CuPt-ordered InGaP2 (space group R3m), -0.75% biaxial strain in the (0001) plane by HSE06@PBE -> calculated E_g^dir 1.296 eV; vs experimental value: unstrained Ga0.5In0.5P (CuPt-ordered, R3m): band gap 1.85 eV (298 K, ordered alloy, smallest gap observed)